DFT results

Crystal	Space group	Functional	Remark	Energy of mixing ΔE_mix (reference states: NbS2 and VS2, both in space group P63/mmc) [meV per atom]
NbV3S8	Imm2	SevenNet-0 (machine-learned potential)	doubtful: it includes the strain energy of another functional's geometry	11.02